1. β-gallium oxide (C2/m), Pd_Ga center, octahedrally coordinated Ga site, q = +1: r²SCAN on-site force constant of Pd (softest direction) 34.7 eV/Å², on-site force constant of Pd (intermediate direction) 41.2 eV/Å², on-site force constant of Pd (stiffest direction) 42.9 eV/Å²